Calculated properties

When dissociative ionization of gas-phase MoCl(CO)₅ by electron impact to give Mo(CO)₅⁺ + Cl + 2e⁻ is calculated with ωB97M-V//ωB97X-D3(BJ) (remark: not checked against measurements), the 0 K thermochemical limit for the reaction is 10.68 eV.

We ran r²SCAN on r²SCAN+rVV10 geometries on the reaction Hf-O + H2O → Hf-OH + H-O of one molecule with one Hf-O bond in amorphous-phase Hf₂Si₂O₅N₂ (at one representative 2.11 Å Hf–O bond, attacked Hf coordinated by 4 O and 2 N, leaving O by 1 Si and 2 Hf at 97° and 100° to that bond) (remark: not checked against measurements; a learned potential made the glass; other bonds change too; the search is unsure in glasses with a metal) and found that its E(pre-reaction complex) − E(empty glass) − E(free molecule) is -0.40 eV.

When the reactant complex of the gas-phase protolysis RhCl3 + HCOOH → Rh(HCOO)Cl2 + HCl (singlet) is calculated with r²SCAN-D4//ωB97X-D3(BJ) (remark: not checked against measurements; a ground state's spin is unsure), the H(298 K) − ΣH(free reactants, 298 K) is -110.4 kJ mol⁻¹.

When a surface Al atom (bonded to 6 Ru and 3 Al, and to 2 C and W of the adsorbate; 0.1 Å below the adsorbate-free surface's top heavy atom) beside intact adsorbed W(CO)6 on bare (110) face of RuAl (1.00 nm⁻² coverage) is calculated with RPBE ΔSCF on r²SCAN+rVV10 geometries (remark: its lab check passed, but had no case like this; its calibration, in a metal, may not carry over; at best metastable, as a reacted form is lower), the binding energy of the Al 2p3/2 photoemission line (zero at the Fermi level, calibrated using one measured line) is 72.49 eV.

When a surface Cu atom (bonded to 9 Cu, and to Br of the adsorbate; level with the adsorbate-free surface's top heavy atom; one of 4 alike) beside intact adsorbed ZrBr4 on bare Cu(111) surface (1.14 nm⁻² coverage) is calculated with r²SCAN on r²SCAN+rVV10 geometries, the Bader charge on Cu in the ground state is 0.06 e and the Bader charge of Cu with the core hole (hole charge included) is 0.56 e.

We ran r2SCAN on titanium at a coherent Σ3 (111)[11̄0] twin boundary in face-centered cubic rhodium (substituted for Rh, areal solute concentration 3.2 atoms/nm²) and found that its nearest-neighbour Ti–Rh spacing (minimum) is 2.65 angstrom, its Bader charge of the Ti solute is 1.55 e and its increase in normal expansion over the pure, solute-free grain boundary is 0.01 angstrom.

We ran rev-vdW-DF2 on adsorbed CH₃CHNCH₃ on Al-terminated θ-CuAl₂(001) (remark: this method missed its lab check) and found that its adsorption energy (negative values indicate binding) is -2.16 eV and its formation energy (gas-phase references: CH₄, NH₃, H₂) is 1.30 eV.

When hexagonal close-packed Ru(0001) coated with a thin melt-quenched SiC film (overlayer of 43 atoms/nm², configurational average (n = 2), 101 Å² surface supercell) is calculated with r2SCAN (remark: a learned potential made the layer), the mean Ru-C nearest-neighbour distance for bonds between added atoms and the substrate is 2.31 angstrom and the mean Ru-Si nearest-neighbour distance for bonds between added atoms and the substrate is 2.46 angstrom.

When NiAs-type ScTe is calculated with RPBE + Boltzmann transport with electron-phonon scattering (remark: the same calculation in r2SCAN missed its lab check; without dispersion, so weakly bound layers or chains may lie too far apart), the phonon-limited electrical resistivity along a at 295 K is 72.5 μΩ cm, the phonon-limited electrical resistivity along c at 295 K is 36.7 μΩ cm, the electron-phonon resistivity ρe-ph at 295 K (inverse of the orientationally averaged conductivity) is 54.7 μΩ cm and the electron mean free path at 295 K, ρλ/ρph is 3.60 nm.

When an isolated pair of neutral Cu and Ag atoms (lowest electronic state found, relative to the separate atoms) is calculated with scalar-relativistic PBE0 (remark: not checked against measurements), the pair potential V(r) at r = 0.7 Å is 608.5 eV, the pair potential V(r) at r = 0.8 Å is 365.1 eV, the pair potential V(r) at r = 0.9 Å is 228.3 eV, the pair potential V(r) at r = 1 Å is 145.0 eV, the pair potential V(r) at r = 1.1 Å is 92.57 eV and the pair potential V(r) at r = 1.2 Å is 58.93 eV.

We ran ωB97M-V//r²SCAN+rVV10 on MoO2Cl2 adsorbed on a full inhibitor layer of hexamethyldisilazane (bound by SiMe3(NHSiMe3) + H* → SiC3H9* + SiC3H11N; 2.8 per nm²) on a-SiO₂ slab with 4.1 surface OH per nm² (supercell area of 1.45 nm²) (remark: not checked against measurements; one patch of a glass that a learned potential made; the slab has a lower form) and found that its energy of molecular adsorption, with negative values meaning bound is -0.47 eV.

When a defect pair of carbon incorporated on the silicon sublattice and a vacant nitrogen site in beta-Si₃N₄ (charge 0, spin 1/2, on the N site with 3 Si at a mean 1.73 Å, about Cs symmetry, nucleus: Si with 4 N at 1.72 to 1.76 Å, 2.83 Å from the atom with the most spin, mean of 2 alike) is calculated with r²SCAN on HSE06 geometries, the ∫(ρ↑ − ρ↓) dV over the atom's Voronoi cell is 0.018 electrons.

When sulfur incorporated on the silicon sublattice in zinc-blende Si₀.₅Ge₀.₅ (alloy with ordered site occupancies, energetically preferred defect structure taken separately for each charge) is calculated with HSE06 (remark: not checked against measurements), the relaxation volume (charge state +2, electron reservoir at the VBM) is 4.4 Å³, the V_rel (q = +2, EF = CBM) is -1.3 Å³, the gradient of formation energy against tensile biaxial strain, (001) plane, charge +2, p-type limit (EF at VBM) is -30 meV/% and the formation energy strain slope, uniaxial tension ∥ [110], q = +2, EF − E_VBM = 0 is -14 meV/%.

We ran r²SCAN+rVV10 on a 2-atom rhenium nucleus on the surface of monolayer WSe₂ (most stable structure located, not reacted with the substrate) (remark: this method missed its lab check; rests on an intact structure that is metastable against reacting with the surface) and found that its Eb = [n E_adatom/slab − E_cluster/slab − (n − 1) E_slab]/n is 1.84 eV, its energy to remove one atom from the cluster as an isolated adatom is 3.68 eV, its E_form per atom (vs. bulk metal) is 5.33 eV and its energy released per atom on forming the adsorbed cluster from free gas-phase atoms (positive if exothermic) is 2.63 eV.

We ran PBEsol on the Pt_6 cluster on the clean wurtzite ZnO(101̄0) surface (before reaction with the surface) (remark: the same calculation in r2SCAN+rVV10 missed its lab check; rests on an intact structure that is metastable against reacting with the surface) and found that its energy of the heaped or upright form less the flat-lying form is -0.50 eV.

When an ordered monolayer of the phosphonic acid C4H11O3P (R-PO(OH)2 → RPO3* + H2, R = butyl) on clean ruthenium (0001) surface (molecular coverage 3.17 nm⁻², 1 per periodic cell) is calculated with rev-vdW-DF2 (remark: this kind of calculation missed its lab check; such tilts were far too large), the chain tilt θt away from the perpendicular to the surface is 77 deg.